Calculations on a substitutional iron impurity at the tungsten site (site 1 of 2) in Zr2W2C3 (space group R3m) (1 of 8 replaced) with PET-OMat-S (machine-learned potential) yield an energy of substitution of 0.89 eV.
With PET-OMat-S (machine-learned potential), we obtain for a substitutional hafnium impurity at the indium site in InRu (space group Pm-3m) (1 of 16 replaced) an energy of substitution of -2.51 eV.